At the r2SCAN level, Al2Ir2MnNiV2 (P-4m2) shows a magnitude of C_Q(Mn) of 5.72 MHz, a position of the highest-frequency peak in the manganese NQR spectrum of 1.72 MHz, an electric field gradient V_zz at Ni of -5.24 ×10²¹ V/m², a Ni quadrupolar asymmetry parameter η_Q of 0.00, a magnitude of C_Q(Ni) of 20.5 MHz and a position of the highest-frequency peak in the nickel NQR spectrum of 10.3 MHz.